Q: What does rev-vdW-DF2 give for a 5-layer stack of WSe2 in AbA BcB AbA BcB CaC stacking (registry given bottom first, anions in caps) (remark: not checked against measurements)?
A: The VBM energy with the top-side vacuum level set to zero is -5.156 eV and the energy of the conduction band bottom with the top-side vacuum level set to zero is -4.096 eV.

Q: What does RPBE give for Ni2ScAl (Fm-3m) (remark: not checked against measurements)?
A: The ballistic-limit conductance per cross-sectional area, current crossing the (001) plane is 0.703 ×10¹⁵ S/m², the ballistic-limit conductance per cross-sectional area, current crossing the (110) plane is 0.826 ×10¹⁵ S/m², the ballistic-limit conductance per cross-sectional area, current crossing the (111) plane is 0.906 ×10¹⁵ S/m² and the orientation-averaged ballistic conductance per unit area is 0.821 ×10¹⁵ S/m².

Task: estimate the r2SCAN meta-GGA result for an O atom (neighbours Ga at 1.80 Å (which has 4 O), Zn at 1.86 Å (3 O), Zn at 1.91 Å (4 O); 2.9 Å from the defect) at interstitial H (charge 0; as H on metal; nearest metals Zn at 1.7 Å, Zn at 2.8 Å, Ga at 3.2 Å, Ga at 3.3 Å and Ga at 3.4 Å) in amorphous oxide of Ga and Zn in the atomic ratio 2:1 (remark: a learned potential made the glass; this form is never the stable one in HSE06).
Answer: s contribution to the local spin moment in the PAW sphere 0.001 electrons and p contribution to the atom's net spin in its projector augmented-wave (PAW) sphere 0.045 electrons

Task: estimate the scalar-relativistic MP2 result for an isolated neutral P–Tc atom pair (lowest potential curve found, separated-atom asymptote set to zero) (remark: not checked against measurements).
Answer: V(r = 0.5 Å) 1205.1 eV, V(r = 0.6 Å) 690.7 eV, V(r = 0.7 Å) 423.1 eV, V(r = 0.8 Å) 267.1 eV, V(r = 0.9 Å) 168.0 eV and V(r = 1 Å) 103.2 eV

Task: estimate the HISS result for a C dangling bond (backed by three Si) near the interface of nitrided SiO2 on 4H-SiC(11-20) (0.8 Å into the 4H-SiC from interface 1) (remark: one site in one model; shallow levels aren't counted).
Answer: trap charge state in equilibrium with E_F at E_v of 4H-SiC 0.00 e and stable charge state for E_F at the 4H-SiC conduction band minimum -1 e

Q: What does a mean-field microkinetic model on r²SCAN+rVV10//rev-vdW-DF2 (worse than guessing on published processes) give for AB-type thermal ALD of Ru on Ru(0001) (A = [RuCl2(CO)3]2, B = H2) (doses: 10 Pa for 2 s then 100 Pa for 10 s, with 5 s purges) (remark: this model missed its lab check; the model has no sink for the precursor's carbon, so any that stays limits growth; unlimited, CVD-like growth from an endless supply of gas; the outcome rests on a by-product's vapour pressure, which is very unsure)?
A: The net growth per cycle (GPC) of Ru at 400 °C is 3.3 atoms/nm².

Task: estimate the ωB97M-V//ωB97X-D3(BJ) result for gaseous Mg(SiH3) (name: (silyl)magnesium) (remark: not checked against measurements).
Answer: adiabatic ionization potential 6.37 eV

Task: estimate the RPBE on r²SCAN geometries result for Ti diffusion via vacancies in cubic NiAl (nickel monoaluminide) (Pm-3m, cubic) (substituting for Al, as a complex with a vacant Al site) (remark: the same calculation in r2SCAN missed its lab check; an upper bound).
Answer: E_a for diffusion at constant c_v 1.61 eV